1. free-standing porous graphene (ten atoms of two edge-sharing hexagons removed, all 8 rim atoms singly H-terminated) with one HCl molecule on it: HSE06-D3(BJ) on r2SCAN+rVV10 geometries (remark: r2SCAN+rVV10 missed its lab check on the few such cases measured; partly strain, at r2SCAN+rVV10's lattice constant) energy relative to the free gas (at the transition state for passing through) 0.30 eV, barrier to pass through the sheet from its physisorption well 0.53 eV